According to PBEsol+U, LuVO4 in P2/c (remark: doubtful: it includes the strain energy of another functional's geometry) has a relative total energy (I41/amd phase taken as zero) of 22.28 meV atom⁻¹.